First-principles data

formula & symmetry & case & functional & computed band gap [eV] \\
\hline
tetragonal ZrScFePd & I4/mmm & - & vdW-DF-cx & 0.00 \\
tetragonal Ba2CoAuN & P4/mmm & at 3 GPa & PBEsol & 0.00 \\